First-principles data

## silicon, manganese interstitial defect, charge 0, spin 3/2, about C3v symmetry, nucleus: Mn with 10 Si at 2.42 to 2.79 Å, part of the defect and with the most spin
r2SCAN on HSE06 geometries results
remark: transition-metal guests' couplings missed their lab check; the orbital term is left out, and may be large
isotropic ⁵⁵Mn hyperfine coupling a: -78.8 MHz
axial ⁵⁵Mn hyperfine coupling b (A∥ = a + 2b): 9.33 MHz

## bixbyite indium oxide in Ia-3, cubic, substitutional manganese on the indium site, charge +1, spin 3/2, on the In site with 6 O at a mean 2.18 Å, about S6 symmetry, nucleus: Mn with 6 O at 1.96 Å, part of the defect and with the most spin
DD-PBE0 on HSE06 geometries results
remark: transition-metal guests' couplings missed their lab check; the orbital term is left out, and may be large
isotropic ⁵⁵Mn hyperfine coupling a: -122 MHz
axial ⁵⁵Mn hyperfine coupling b (A∥ = a + 2b): 6.69 MHz